Computed values

Cr2 Ru1 S5 (C2/c, #15)
functional: r²SCAN+rVV10
average volume per atom: 16 A^3/atom